formula & system & method & remark & base-10 logarithm of the reaction rate in s⁻¹ per unoccupied site, starting from the gaseous reactant at 1 Torr and 25 °C & base-10 logarithm of the reaction rate in s⁻¹ per unoccupied site, starting from the gaseous reactant at 1 Torr and 250 °C & base-10 logarithm of the reaction rate in s⁻¹ per unoccupied site, starting from the gaseous reactant at 1 Torr and 600 °C & log₁₀[k(25 °C)/s⁻¹] for reaction from the adsorbed complex \\
\hline
α-cristobalite SiO2(101) slab terminated with F at an areal density of 4.9 nm⁻² & etch step (*O)2SiF2 + FNO(g) → (*O)SiF3 + *ONO (FNO breaking the Si-O back bond; once the site has reacted with 1 HF), cell area 1.63 nm² & transition-state theory on HSE06-D3(BJ)//r2SCAN+rVV10 with a CCSD(T) cluster correction & r2SCAN+rVV10 missed its lab check on barriers; a lower path may exist & -9.8 & -5.3 & -2.8 & -1.4 \\